When the N₂PU₂(101̄1) surface [P3̄m1] (11.6-Å-thick slab) is calculated with GGA-PBEsol (remark: doubtful: the average over energy may be far from the value at the Fermi level itself, and can even change the other way), the density of states within about 0.2 eV of the Fermi level is 1.708 states/eV per atom.
When a (100) slab of AuGaNi₂ (approximately 9 Å thick, indexed in the ordered unit cell, with Pd on the outermost Ni sites) is calculated with r²SCAN, the work function is 4.33 eV.
We ran GGA-PBEsol on the CoFeNi₄(110) surface [Pmm2] (6.0-Å-thick slab) and found that its magnetic moment is 1.21 μB/atom.
When Hg₄PbSe₅ [Imm2] is calculated with PET-MAD-S 1.6 (machine-learned potential), the lowest optical phonon at the zone centre (negative if imaginary) is 13.98 cm⁻¹.